First-principles data

HSE06 run on ε-FeSi in P213, cubic, (001) biaxial strain, ε = +2% finished: calculated band gap = 1.41 eV; vs experimental value: unstrained FeSi (P213): band gap = 0.04 eV (approximate, correlated semiconductor, low-temperature gap)
PET-OMat-S+D3(BJ) (machine-learned potential) run on BiSeCl in P3m1, trigonal finished: E_f = -0.78 eV per atom